Calculated properties

Task: estimate the WC result for the (100) surface of VCoSi (Pnma) (8.9 Å film).
Answer: density of states within about 0.2 eV of the Fermi energy 0.800 states/eV per atom

Task: estimate the DFT-PBE result for a (100)-oriented YNi2Ge2 surface (I4/mmm, no. 139) (4.1 Å thick film).
Answer: density of states within about 0.2 eV of the Fermi energy 0.671 states/eV per atom

Task: estimate the DFT (LDA) result for a (10-10)-oriented In3Al3P3Sb2As surface (P31m, no. 157) (6.3 Å thick film).
Answer: calculated Eg 0.54 eV

Q: What does DFT-PBE give for a (110)-oriented ordered Hf0.8Zr0.2C surface (C2/m, no. 12) (9.3 Å thick film)?
A: The calculated Eg is 0.00 eV.

Q: What does DFT (LDA) give for a neutral Si vacancy (V(Si)) (site 3 of 3) in Ti3Ta2Si3 (Ama2, no. 40) (supercell of 32 atoms) (remark: doubtful: the average over energy may be far from the value at the Fermi level itself, and can even change the other way)?
A: The density of states within about 0.4 eV of the Fermi energy is 0.788 states/eV per atom.

Q: What does HSE06@PBE give for a (100)-oriented KO3Cl surface (Pnma, no. 62) (13.8 Å thick film)?
A: The conduction band minimum below the vacuum level is 0.72 eV.

Q: What does PET-MAD-S 1.6 (machine-learned potential) give for the (10-10) surface of Zr3CN2 (P-3m1) (5.6 Å film)?
A: The surface energy is 2.85 J/m^2.

Q: What does DFT-PBEsol give for an isolated sheet of ordered WS1.5Se0.5 (Cm, no. 8) (thickness of 3 layers)?
A: The calculated min. direct gap is 0.903 eV.